{"formula": "AlAu₄Pd(010)", "sg": "Amm2, #38", "case": "4.0 Å thick film", "xc": "r²SCAN", "remark": "doubtful", "electronic density of states near the Fermi level (within about 0.2 eV) [states/eV per atom]": 0.446}
{"formula": "Fe₄CaSr₃O₁₂", "sg": "P4/mmm, #123", "case": "point defect Zn(Fe), 1 out of 8", "xc": "r²SCAN+rVV10", "electronic density of states near the Fermi level (within about 0.4 eV) [states/eV per atom]": 0.115, "spin polarisation near the Fermi level [%]": 20.76, "total spin magnetic moment of the cell [μ_B]": 25.84, "maximum local spin moment [μ_B]": 3.296}
{"formula": "VScMg₂O₆", "sg": "R3, #146", "case": "point defect Va(Sc)[0], 40 atoms per supercell", "xc": "PBEsol", "computed electronic gap between occupied and empty levels [eV]": 0.365}
{"formula": "AgCs₅Br₄(110)", "sg": "I4/mmm, #139", "case": "3.6 Å thick film", "xc": "r²SCAN", "mean nearest-neighbour distance [Å]": 3.636, "z_max − z_min of the slab's atomic positions [Å]": 0.000, "shortest nearest-neighbor distance [Å]": 3.605}
{"formula": "MoTaN", "sg": "P4/nmm, #129", "case": "point defect Se(N), 1 out of 8", "xc": "PBEsol", "electronic density of states near the Fermi level (within about 0.4 eV) [states/eV per atom]": 0.290}
{"formula": "ordered Cd₀.₅Hg₀.₅Se(010)", "sg": "Cm, #8", "case": "6.5 Å thick film", "xc": "r²SCAN", "surface energy γ [J/m^2]": 0.30}
{"formula": "SnZn₂La₅", "sg": "I4/mcm, #140", "case": "point defect Vac(La)[0] (14-fold site), 32-atom cell, chemical potentials of the pure elements", "xc": "r²SCAN", "E_form [eV]": 1.66}
{"formula": "Ti₂NiO₅(001)", "sg": "Cmcm, #63", "case": "9.8 Å thick film", "xc": "r²SCAN+rVV10", "total magnetic moment per atom [μB/atom]": 0.25}
{"formula": "FeSO₄(100)", "sg": "Pmn2₁, #31", "case": "11.9 Å thick film", "xc": "GAM", "remark": "not the ground state", "IP [eV]": 5.13}
{"formula": "V₂Ni₂O₇", "sg": "C2/m, #12", "case": "point defect Cl(O) (2-fold site), 1 out of 21", "xc": "r²SCAN", "remark": "doubtful: the cells may differ in a second way, such as a distortion that only some of them made, so their differences needn't come from the stated change", "average distance from the impurity site to the 2 nearest atoms [Å]": 2.467}
{"formula": "Sc₂S₃(101̄0)", "sg": "R3̄c, #167", "case": "7.4 Å thick film", "xc": "r²SCAN", "CBM depth below vacuum [eV]": 4.55}
{"formula": "NiCrF₆", "sg": "R3̄, #148", "case": "point defect Cl(F), 1 out of 24", "xc": "N12-SX", "remark": "doubtful", "computed widest gap in the density of states around EF [eV]": 1.933}